DFT results

When one impact of a neutral 15 eV Ar atom on bare a-Al$_2$O$_3$ (0° incidence, aimed 0.1 Å from the midpoint of the widest opening between the uppermost atoms, line of flight 0.60 Å from an O atom lying 1.6 Å beneath the top and 1.78 Å from an Al atom lying 1.7 Å beneath the top, T$_{slab}$ = 0 K, at the force maximum on the projectile) is calculated with r2SCAN molecular dynamics (remark: one trajectory, not a mean; a learned potential made the glass), the force on the projectile is 15.4 eV/Å, the distance from the projectile to the nearest O atom is 1.84 Å, the depth of the projectile (below the host's highest atom, negative above it) is 0.19 Å and the kinetic energy of the projectile is 6.70 eV.